Computed values

formula	space group	case	theory	remark	result
BaPdTe	I41md, tetragonal	O_Te center, at the allowed chemical potentials that minimize its formation energy	r²SCAN+rVV10 with HSE06 band edges	-	formation energy (charge +1, Fermi level at VBM) 3.74 eV; formation energy (charge 0, Fermi level at VBM) 2.90 eV; formation energy (charge -1, Fermi level at VBM) 4.00 eV; formation energy (charge -2, Fermi level at VBM) 5.42 eV
(0001) KScMo2O8 surface	P-3m1, trigonal	terminated by a half-occupied layer of KO2, with Mo beneath	DFT-r2SCAN	-	surface energy γ 0.2 J/m^2
Cu3GaAl2Se6	C2, monoclinic	self-trapped electron polaron	DFT-r2SCAN	no self-trapped carrier was found	EST 0.00 eV
Sc4SiS2	Cmcm, orthorhombic	-	DFT-r2SCAN	-	minimum scandium–sulfur bond distance d_min 2.49 angstrom; minimum scandium–silicon bond distance d_min 2.68 angstrom
theta-Al2O3	C2/m	N on O's site next to a vacancy of Al	DFT-HSE06	N_O–v_Al(+2) can rearrange into a lower defect; N_O–v_Al can rearrange into a lower defect	total magnetization for charge state q = +2 0 μB
(010) Gd2Ti2O7 surface	Cmc21, orthorhombic	O-terminated, with Gd beneath	DFT-r2SCAN	-	O surface-atom displacement along the outward normal, referenced to the slab center -0.04 angstrom
Ba2Mg3Si4	C2/m, monoclinic	-	DFT-r2SCAN	-	mean atomic volume 24 Å3/atom
orthorhombic-I HfO2	Pbca, orthorhombic	N_O center, Wyckoff site 8c, atomic coordinates 0.13, 0.71, 0.37	DFT-HSE06	-	ZPL of the conduction-band-to-defect transition (initial charge state 0) 3.56 eV; relaxation energy E_rel (electron capture, initial charge 0) 1.32 eV; mean energy of the phonons coupled to electron capture by a center of charge 0 52 meV; lower bound on the Huang–Rhys factor S for electron capture in charge state 0 25.6; classical NMP barrier (e⁻ capture, initial charge state 0) 0.95 eV; Eem (radiative e⁻ capture, initial charge 0) 2.24 eV